DFT results

[harmonic transition-state theory on rev-vdW-DF2] the reaction NH3* + O* → NH2* + OH* on Mo(321) (remark: this method missed its lab check on barriers): log10 of the backward rate constant in s⁻¹ (300 °C, per site at unit coverages) = 3.4
[harmonic transition-state theory on RPBE//rev-vdW-DF2] dissociation of adsorbed SiF(CH3)3 into adsorbed Si(CH3)3 and F on Ru(0001) (remark: a lower path, on which other bonds change too, may exist; only an estimate, as no saddle converged): log10 of the backward rate constant in s⁻¹ (300 °C, per site at unit coverages) = 6.2, log10 of the reaction probability per collision from the gas (300 °C) = -21.5
[harmonic transition-state theory on rev-vdW-DF2] reaction Si3H8* → SiH3SiH2* + SiH3* on Si-terminated C54-TiSi2(111) precovered with 10.3 Cl per nm², A = 1.36 nm² (remark: this method missed its lab check on clean surfaces' barriers; the surface itself rearranges; the layer rearranges into a higher form than its reference, and a lower one may exist; the layer rearranges into a lower form than its reference; the layer has a lower arrangement that the search missed; the saddle has no imaginary mode on a rigid slab; counts from the reactant's rearranged layer; the top may be too high, as its layer is in a higher form than the reactant's; may include a further rebuilding of the surface): log10 of the backward rate constant in s⁻¹ (300 °C, per site at unit coverages) = -5.8
[harmonic transition-state theory on optB88-vdW//rev-vdW-DF2] bond scission of adsorbed Nb(CH3)2 that gives Nb(CH3)* and CH3* on the Si-terminated (10-12) surface of NbSi2 (remark: the same calculation in rev-vdW-DF2 missed its lab check on barriers): log10 of the backward rate constant in s⁻¹ (300 °C, per site at unit coverages) = 7.5
[harmonic transition-state theory on rev-vdW-DF2] surface decomposition of SiFI* to SiF* + I* on the Si termination of tetragonal-phase MoSi2(112) (remark: this method missed its lab check on barriers; the surface itself rearranges): log10 of the backward rate constant in s⁻¹ (300 °C, per site at unit coverages) = 9.5
[harmonic transition-state theory on RPBE//rev-vdW-DF2] I atom transfer from adsorbed SiIN(CH3)2 to the Si-terminated TaSi2(10-12) surface, leaving SiN(CH3)2* (remark: the surface itself rearranges): log10 of the backward rate constant in s⁻¹ (300 °C, per site at unit coverages) = 6.4
[harmonic transition-state theory on RPBE//rev-vdW-DF2] reaction NH2* → NH* + H* on Rh(111) precovered with 7.9 NH per nm², A = 1.01 nm² (remark: the barrier may be too high, as the path starts above the reactants' lowest state): log10 of the backward rate constant in s⁻¹ (300 °C, per site at unit coverages) = 6.7
[harmonic transition-state theory on rev-vdW-DF2] Mo(NH)Br3* dissociation to MoNBr3* and H* on the Mo/N termination of β-Mo2N(001) (remark: this method missed its lab check on barriers): log10 of the backward rate constant in s⁻¹ (300 °C, per site at unit coverages) = 3.0